Simulation summary

compound  space group  system  functional  remark  result  observed
W4MoN5  P-6m2  -  DFT (PBE)  -  density of states within about 0.2 eV of the Fermi energy 0.519 states/eV per atom  -
PbGeMo2Te6  R3  +1% biaxial strain in the (0001) plane  rev-vdW-DF2  -  density of states within about 0.2 eV of the Fermi energy 0.443 states/eV per atom; spin polarisation in the vicinity of the Fermi level 78.97 %; largest single-site spin moment (m_max) 1.891 Bohr magnetons; ΔE vs. the undeformed cell 1.099 meV/atom; mean biaxial stress (tension positive) 0.690 GPa  -
TiMoN2  R-3m  -  DFT (PBEsol)  -  density of states within about 0.2 eV of the Fermi energy 0.552 states/eV per atom; average vF 5.386 10⁵ m/s  -
TaTeSe  -  ultrathin sheet, uniaxially strained in-plane by +1.6%, normal to a shortest lattice vector  DFT (r2SCAN)  -  density of states within about 0.2 eV of the Fermi energy 0.849 states/eV per atom; ΔE vs. the undeformed cell 2.173 meV/atom; uniaxial membrane stress (negative in compression) 1.319 N/m  -
ErCuSn  F-43m  in the unit cell of ErAuSn  WC  -  density of states within about 0.2 eV of the Fermi energy 6.216 states/eV per atom; average vF 0.364 10⁵ m/s; spin polarisation in the vicinity of the Fermi level -93.98 %; largest single-site spin moment (m_max) 2.504 Bohr magnetons  -
Pt  Fm-3m  -  DFT (PBEsol)  -  density of states within about 0.2 eV of the Fermi energy 1.786 states/eV per atom; average vF 4.309 10⁵ m/s; modulus of rigidity (Hill average) 67.03 GPa; Hill Young's modulus EH 186.8 GPa; elastic stiffness constant C11 360.8 GPa; elastic stiffness constant C12 255.9 GPa  shear modulus = 60.9 GPa (fcc), Young's modulus = 170 GPa (fcc, 293 K), C11 = 347 GPa (cubic, single crystal, 298 K), C12 = 250.7 GPa (single crystal, 300 K)
Al3CuS3Te2  P-62m  on the lattice of Sc3CuS3Te2  DFT (PBE)  -  density of states within about 0.2 eV of the Fermi energy 0.248 states/eV per atom  -
MoSi3C4  P3m1  applied [11-20]–[1-100] shear of +3%  DFT (PBEsol)  -  density of states within about 0.2 eV of the Fermi energy 0.271 states/eV per atom; ΔE vs. the undeformed cell 3.576 meV/atom; τ 3.711 GPa  -
HfW2CN2  P3m1  -  r2SCAN+rVV10  -  density of states within about 0.2 eV of the Fermi energy 0.416 states/eV per atom  -
ZrN  Fm-3m  on the lattice of TiN  revPBE  -  density of states within about 0.2 eV of the Fermi energy 0.257 states/eV per atom; average vF 12.24 10⁵ m/s  -
CsCl-type LiPb  -  -  DFT (LDA)  -  density of states within about 0.2 eV of the Fermi energy 0.337 states/eV per atom; average vF 14.14 10⁵ m/s  -
SnPtTe4  P2/m  ε_[010] = -1.2%, uniaxial  DFT (PBEsol)  -  density of states within about 0.2 eV of the Fermi energy 0.381 states/eV per atom; ΔE vs. the undeformed cell 0.969 meV/atom; uniaxial stress σ (positive in tension) -0.889 GPa  -
SnSSe  R3m  -  DFT (r2SCAN)  -  density of states within about 0.2 eV of the Fermi energy 0.278 states/eV per atom; average vF 5.189 10⁵ m/s  -
ZrTiH2  Pmmm  -  DFT (PBEsol)  -  density of states within about 0.2 eV of the Fermi energy 0.579 states/eV per atom; average vF 2.908 10⁵ m/s  -
CeAg2Ga2  I4/mmm  -  SCAN  doubtful  density of states within about 0.2 eV of the Fermi energy 0.741 states/eV per atom; spin polarisation in the vicinity of the Fermi level 28.67 %  -
α-WC  -  biaxially strained by -1.5% in the (0001) plane  DFT (PBE)  -  density of states within about 0.2 eV of the Fermi energy 0.132 states/eV per atom; ΔE vs. the undeformed cell 13.33 meV/atom; mean biaxial stress (tension positive) -13.92 GPa  -
ReMoO6  Amm2  -  revTPSS  -  density of states within about 0.2 eV of the Fermi energy 0.183 states/eV per atom  -
TaVC2  P-6m2  [0001] axis strained by +2%, remaining dimensions unchanged  MS2  -  density of states within about 0.2 eV of the Fermi energy 0.498 states/eV per atom  -
cubic Laves phase HfZn2  -  applied [001]–[110] shear of +3%  DFT (PBEsol)  -  density of states within about 0.2 eV of the Fermi energy 1.115 states/eV per atom; ΔE vs. the undeformed cell 2.831 meV/atom; τ 1.974 GPa  -
IrCu2  I4/mmm  -1.5% (110) biaxial strain, out-of-plane dimension fixed  DFT (PBE)  -  density of states within about 0.2 eV of the Fermi energy 0.867 states/eV per atom; average vF 3.834 10⁵ m/s  -
YRu2Si2  I4/mmm  -  DFT (r2SCAN)  -  density of states within about 0.2 eV of the Fermi energy 0.443 states/eV per atom  -
HfWCSi  R3m  -  DFT (PBEsol)  -  density of states within about 0.2 eV of the Fermi energy 0.420 states/eV per atom; average vF 3.866 10⁵ m/s  -
LuYNi2In  Amm2  +3% biaxial strain in the (100) plane, other dimensions held  DFT (PBEsol)  -  density of states within about 0.2 eV of the Fermi energy 0.567 states/eV per atom; ΔE vs. the undeformed cell 20.88 meV/atom; mean biaxial stress (tension positive) 5.446 GPa  -
Hf2ZrTi2N5  R-3m  [0001] axis strained by +1.5%, remaining dimensions unchanged  DFT (PBE)  -  density of states within about 0.2 eV of the Fermi energy 0.407 states/eV per atom; ΔE vs. the undeformed cell 3.169 meV/atom; uniaxial stress σ (positive in tension) 6.387 GPa  -
NbTi3Si4  Pmmm  -  DFT (PBE)  -  density of states within about 0.2 eV of the Fermi energy 0.613 states/eV per atom  -
rock-salt InAs  -  -  PBE+D3(BJ)  -  density of states within about 0.2 eV of the Fermi energy 0.604 states/eV per atom; average vF 8.078 10⁵ m/s  -
PbTaTe3  P6_3/mmc  -  DFT (PBE)  -  density of states within about 0.2 eV of the Fermi energy 0.578 states/eV per atom  -
Li2ScTaCo4  R-3m  in the unit cell of Li2ScTaRh4  DFT (PBEsol)  -  density of states within about 0.2 eV of the Fermi energy 0.908 states/eV per atom  -
Ag3Bi  Pm-3m  -  DFT (PBE)  -  density of states within about 0.2 eV of the Fermi energy 0.308 states/eV per atom; average vF 10.63 10⁵ m/s  -
PtCuAl3  P-3m1  -  DFT (PBE)  -  density of states within about 0.2 eV of the Fermi energy 0.175 states/eV per atom  -
La2RuCoO6  Fm-3m  -  DFT (PBE)  -  density of states within about 0.2 eV of the Fermi energy 0.520 states/eV per atom; spin polarisation in the vicinity of the Fermi level -52.99 %; largest single-site spin moment (m_max) 1.578 Bohr magnetons  -
La2TiMnO6  Fm-3m  -  AM05  -  density of states within about 0.2 eV of the Fermi energy 0.286 states/eV per atom; spin polarisation in the vicinity of the Fermi level -96.33 %; largest single-site spin moment (m_max) 1.271 Bohr magnetons  -